DFT results

r²SCAN gives monoclinic Ag2CuP2O7 (space group C2/c) an effective hole mass parallel to b of 2.1 m0, a m* of holes at 19° from the normal to (001) of 2.4 m0 and a mh at 19° to [100] of 3.3 m0.
r²SCAN predicts that tetragonal Sm4Co3Ga16 (space group P4/mmm) has a color coordinate L* of 80, a CIELAB a* of 0.00, a b* coordinate in CIELAB colour space of 0.00 and a colour coordinate C* (CIELAB) of 0.00.
r²SCAN predicts that monoclinic Ce2O(CN2)2 (space group C2/c) has an average volume of cerium atoms by Bader partitioning of 17.8 Å^3, an average volume of carbon atoms by Bader partitioning of 5.8 Å^3, an average volume of oxygen atoms by Bader partitioning of 12.8 Å^3 and an average volume of nitrogen atoms by Bader partitioning of 15.4 Å^3.
r2SCAN+U gives tetragonal Zn3MnO4 (space group I-42m) a bulk elastic modulus of 142 GPa.
r²SCAN gives orthorhombic Na2CuSe2 (space group Cmc21) an enthalpy of formation of -0.81 eV per atom.
r²SCAN gives PdAu2Sn2 (space group C2/c) a nearest-neighbour Au–Sn distance of 2.80 Å and a nearest-neighbour Pd–Sn distance of 2.82 Å.
r²SCAN gives Ca2InGaN2 (space group P4mm) an average volume per atom of 17.0 Å³/atom.
r²SCAN gives EuTa6O16 (space group Amm2) a maximum ρλ over the transport axes of 715 ×10⁻¹⁶ Ω m² and a transport spin polarization of -16 %.
HSE predicts that triclinic C14H21N3OS (space group P-1) has a computed bandgap energy of 4.87 eV.
r2SCAN+U+rVV10 gives Ag2CoCl4 (space group I-42m) an electron effective mass in the ab plane of 15 m0.
HSE gives monoclinic NaSr2NpTe4 (space group P2/m) a computed bandgap energy of 1.55 eV.
r²SCAN gives LaRhCuAl5 (space group Imm2) a La 5d partial density of states at the Fermi level per eV per La atom of 0.53, a La 4f partial density of states at the Fermi level per eV per La atom of 0.091, a Rh 4d partial density of states at the Fermi level per eV per Rh atom of 0.34, a Cu 3d partial density of states at the Fermi level per eV per Cu atom of 0.080 and an Al 3p partial density of states at the Fermi level per eV per Al atom of 0.23.
r2SCAN with spin–orbit coupling predicts that CsHgBr3 (space group C2/c) has a valence-band spin splitting Δv of 0.00 meV, a valence-band spin-splitting coefficient α of 0.00 eV Å, a spin-orbit-induced spin splitting in the conduction band of 0.00 meV and a conduction-band spin-splitting coefficient α of 0.00 eV Å.
r²SCAN gives tetragonal Ti5GaAl4 (space group P4/mmm) an intensity reflection coefficient at 450 nm of 50 %, an intensity reflection coefficient at 550 nm of 49 %, an intensity reflection coefficient at 633 nm of 49 % and an intensity reflection coefficient at 650 nm of 50 %.
r2SCAN+rVV10 gives tetragonal Cs2Li2TiS4 (space group P42/mcm) a Cs 5p orbital occupancy per atom of 6.0, a DOS-weighted average of E − E_VBM over occupied Cs 5p states of -7.69 eV, a Ti 3d orbital occupancy per atom of 2.7, a S 3p orbital occupancy per atom of 5.0 and a DOS-weighted average of E − E_VBM over occupied S 3p states of -1.48 eV.
r2SCAN+U gives triclinic LiMnV(PO4)2F2 (space group P1) an average volume per atom of 11.4 Å³/atom.
r2SCAN+U predicts that rhombohedral EuC2O2N2 (space group R3c) has an average spin moment ms per Eu site including the moments it induces of 6.99 μB.
r2SCAN+rVV10 predicts that CuC3N7H4 (space group P-1) has an elastic modulus c11 of 42.0 GPa, an elastic modulus c12 of 10.7 GPa, an elastic modulus c13 of 15.6 GPa, an elastic modulus c22 of 23.3 GPa, an elastic modulus c23 of 9.5 GPa and an elastic modulus c33 of 55.1 GPa.
r2SCAN+rVV10 gives trigonal ErYCBr2 (space group P3m1) a hole effective mass in the ab plane of 1.4 m0 and a hole eff. mass (c direction) of 24 m0.
r2SCAN+U predicts that monoclinic Ag2CoF6 (space group P21/c) has a formation energy relative to the convex hull of 64 meV per atom and a D_calc of 5.06 g/cm³.
r²SCAN predicts that monoclinic Y6SnP2S3 (space group C2/m) has an Y 4d partial density of states at the Fermi level per eV per Y atom of 0.45, a Sn 5s partial density of states at the Fermi level per eV per Sn atom of 0.003, a Sn 5p partial density of states at the Fermi level per eV per Sn atom of 0.33, a P 3p partial density of states at the Fermi level per eV per P atom of 0.062 and a S 3p partial density of states at the Fermi level per eV per S atom of 0.065.
r²SCAN predicts that Sr2Mg15Zn2 (space group R-3m) has an interband part of Im ε(ω) at a photon energy of 3 eV of 4.6 and an interband part of Im ε(ω) at a photon energy of 5 eV of 1.0.
r²SCAN predicts that orthorhombic Ti2NbAl3 (space group Cmmm) has an abs(CQ) for Nb of 32.3 MHz and a frequency of the uppermost Nb NQR line of 5.37 MHz.
r2SCAN+U+rVV10 gives triclinic MnH2Br4 (space group P-1) an effective electron mass in the a direction of 0.70 m0.